First-principles data

Crystal  Case  Theory  Remark  Initial-state O 1s core-level shift (CLS) from the mean O binding energy in the defect-free film [eV]  O 1s binding energy shift in the initial-state approximation, relative to the same atom without the defect [eV]
amorphous In-Ga-Zn oxide (In:Ga:Zn = 1:4:1)  O atom (bonded to 2 Ga and 1 Zn; 2.70 Å from the defect) at an O vacancy holding one H (charge -1; as H on metal; the missing O was bonded to 2 Ga and 1 Zn; nearest metals Ga at 1.5 Å, Ga at 1.5 Å, Zn at 2.1 Å, Zn at 3.5 Å and Zn at 3.6 Å)  DFT (r2SCAN)  not checked against measurements; a learned potential made the glass; metals trap two of the electrons, and in HSE06 such forms are almost never as stable as charge +1; without the cell's charged background, about 0.2 eV higher per unit of positive charge; with the core hole its sign may differ  -0.16  0.00
a-InGaZnO (In:Ga:Zn = 3:2:1)  O atom (bonded to 1 In and 2 Ga; 3.89 Å from the defect) at interstitial H (charge -1; as H on metal; nearest metals In at 1.9 Å, In at 1.9 Å, Zn at 2.3 Å, In at 2.7 Å and Ga at 3.3 Å)  DFT (r2SCAN)  not checked against measurements; a learned potential made the glass; usually not the lowest form at this charge; without the cell's charged background, about 0.2 eV higher per unit of positive charge; with the core hole its sign may differ  0.25  -0.15
amorphous In-Ga-Zn oxide (In:Ga:Zn = 2:1:3)  O atom (bonded to 2 In, 1 Ga and 1 Zn; 3.47 Å from the defect) at interstitial H (charge -1; as H on metal; nearest metals Zn at 1.6 Å, Zn at 1.7 Å, Zn at 2.8 Å, Zn at 2.8 Å and Ga at 3.0 Å)  DFT (r2SCAN)  not checked against measurements; a learned potential made the glass; usually not the lowest form at this charge; without the cell's charged background, about 0.2 eV higher per unit of positive charge; with the core hole its sign may differ  0.29  -0.02
amorphous In-Ga-O with In:Ga = 2:1  O atom (bonded to 3 In and 1 Ga; 3.99 Å from the defect) at interstitial H (charge +1; as a hydroxyl; nearest metals In at 2.3 Å, In at 2.5 Å, In at 2.8 Å, In at 2.8 Å and In at 2.8 Å)  DFT (r2SCAN)  not checked against measurements; a learned potential made the glass; without the cell's charged background, about 0.2 eV higher per unit of positive charge; with the core hole its sign may differ  0.09  0.06